Simulation summary

[r2SCAN] ordered In₀.₄Ga₀.₆Sb (Imm2): V/N = 31.3 Å^3/atom